Calculations on HgCaSe2 (R-3m) with DFT (PBEsol) (remark: without LO-TO splitting) yield a maximum zone-center phonon frequency (no LO-TO splitting) of 180 cm-1.